First-principles data

RPBE//rev-vdW-DF2 predicts that BHCl* → BH* + Cl* on Ru(0001) (remark: not checked against measurements) has a ΔrE for separately adsorbed species of -0.40 eV.

r2SCAN+rVV10 predicts that the reaction Ru(EtCp)2 → Ru(EtCp)* + EtCp* (Ru(EtCp)2 = bis(ethylcyclopentadienyl)ruthenium) on bare Mo(110) (1.12 nm² cell) (remark: not checked against measurements) has a reaction energy before product desorption, relative to the separated reactants, with the surface annealed of -4.30 eV.